crystal & system & method & ZPE correction to the activation energy relative to the adsorbed state [eV] & ΔZPE (separated reactants → transition state) [eV] & ΔZPE_ads (pre-reaction state) [eV] & ΔE$_{ZPE}$ of reaction, separated products minus separated reactants [eV] \\
\hline
(101)-oriented alpha-cristobalite SiO$_{2}$ with a silanol number of 4.9 OH/nm2 (all single silanols) & reaction O-SiCl3* + H2 → O-SiHCl2* + HCl (co-reactant's ligand exchange; following O-H* + SiCl4 → O-SiCl3* + HCl; the grafted Si is bonded to one O of the surface), cell area 1.63 nm² & r²SCAN+rVV10 & 0.07 & 0.11 & 0.04 & 0.10 \\